r²SCAN gives Sc₂HfTi₂C₄ in C2/m (remark: the magnetic order is undecided) a maximum on-site magnetic moment of 0.05 Bohr magnetons, a saturation magnetisation μ_0M_s of 0.07 T and a modulus of the electron spin polarization P(E_F) of 45 %.